trigonal Ga3Ag2 (space group P-3m1); DFT (r2SCAN); Ag-4d N(EF) per eV per Ag atom: 0.077; Ga-4s N(EF) per eV per Ga atom: 0.13; Ga-4p N(EF) per eV per Ga atom: 0.33